At the DFT-PBEsol level, LaTiGaGe2 (I-4m2) shows a lowest optical phonon at the zone centre (negative if imaginary) of 105.7 cm⁻¹.
At the DFT-r2SCAN level, RbMg4P3 (P4/mmm) shows a lowest optical phonon at the zone centre (negative if imaginary) of 39.95 cm⁻¹, a mean lattice thermal conductivity at 300 K of 2.936 W/(m K), a lattice thermal conductivity across the c axis at 300 K of 4.008 W/(m K), a lattice thermal conductivity along the c axis at 300 K of 0.792 W/(m K) and a mean lattice thermal conductivity at 300 K with a single isotope of each element of 2.999 W/(m K).